crystal; space group; functional; ΔE_f [eV atom⁻¹]
KLiMnO3; #63; PBE+U; -1.94